DFT results

According to PBEsol, ordered Na₀.₅Li₀.₅Te (P6₃/mmc, hexagonal) (constrained to the NaLiSe₂ lattice) has a calculated bandgap energy of 0.00 eV.
According to r2SCAN+D4, a sheet of BePTe3 has a calculated bandgap energy of 0.55 eV.